r2SCAN+rVV10 run on Si(110) surface with all other surface sites capped by H, reaction GeH2(g) → GeH2* (addition to dangling bonds; the Ge atom bridges the two sites) at two bonded surface atoms (bare Si and bare Si), periodic surface cell, 1.25 nm² finished: bond length d_Ge–Si in the reaction product (shorter of two new bonds) = 2.39 angstrom, product Ge–Si distance for the longer of the two bonds formed in the reaction = 2.39 angstrom